NaAuSe [Cmcm] by PET-MAD-S 1.6 (machine-learned potential) → volume per atom 25.4 Å^3/atom
SrCa$_{4}$Bi$_{2}$O$_{2}$ [Pmm2] by GGA-PBEsol → volume per atom 24.6 Å^3/atom
Pt$_{2}$NiAgCo$_{8}$ [P2/m], +1% uniaxial deformation along [010] by EAM (force field) → volume per atom 12.1 Å^3/atom
Rb$_{2}$TiBrCl$_{5}$ [I4mm] by PET-OMat-S (machine-learned potential) → volume per atom 30.9 Å^3/atom